Simulation summary

non-crystalline SiO<sub>2</sub> with 4.1 surface OH groups per square nanometer, reaction O-H* + Ru(EtCp)2 → O-Ru(EtCp)* + EtCpH (Ru(EtCp)2 = bis(ethylcyclopentadienyl)ruthenium) at a full inhibitor layer of benzotriazole (bound by benzotriazole + OH* → C6H4N3* + H2O; 2.1 per nm²), less one molecule per cell,, 1.45 nm² cell, gas at 10 Pa by transition-state theory on HSE06-D3(BJ)//r2SCAN+rVV10 (remark: not checked against measurements; one patch of a glass that a learned potential made; the product can fall back, so it assumes a further step that takes 1 s; the reference layer relaxed to a lower form; the slab has a lower form; with estimated vibrations) → log10 of the net turnover frequency in s⁻¹ at 150 °C, neglecting competing reactions -17.6, log10 of the net turnover frequency in s⁻¹ at 250 °C, neglecting competing reactions -14.0, log10 of the net turnover frequency in s⁻¹ at 350 °C, neglecting competing reactions -11.5